Simulation summary

Fe2Ni3Pt3 in #229; r²SCAN; formation energy per atom -0.24 eV atom⁻¹
LuCoTe in #216; r²SCAN; D_calc 10.26 g cm⁻³; ΔE vs. competing phases 267 meV atom⁻¹; E_coh 4.45 eV atom⁻¹
Tl4PdI6 in #128, (112) facet; r2SCAN+rVV10; specific surface energy 0.23 J/m2
Mg4BeSi10O25 in #13; r2SCAN, of the electrons alone, at long wavelengths; linear birefringence 0.027; index of refraction 1.569
Tb4Hf3O12 in #2; r²SCAN; volume 13.2 Å^3/atom
Mo2O5F2 in #8; r2SCAN+rVV10; formation energy per atom -2.23 eV atom⁻¹
Sm2BiTe in #166; r²SCAN; formation energy per atom -1.43 eV atom⁻¹
FeCo3Ni4 in P4/mmm; PBEsol; mean current spin polarization ⟨P⟩ (e-ph scattering only) 89 %; maximum spin polarization of the phonon-limited current over all directions 89 %; unsigned mean current spin polarisation with phonon scattering alone 89 %; minimum eigenvalue of the electron-phonon resistivity tensor ρ_e-ph at 300 K 1.95 μΩ cm